Calculated properties

| Crystal | Case | Method | Remark | Adsorption energy relative to that on the clean surface (positive = destabilized) [eV] |
|---|---|---|---|---|
| CHOH adsorbed on Mo(321) precovered with 1.2 PhEt per nm² | 1.67 nm² cell, PhEt: ethylbenzene | r2SCAN+rVV10//rev-vdW-DF2 | the same calculation in rev-vdW-DF2 missed its lab check on clean surfaces; the clean surface's cell may differ in width | -0.08 |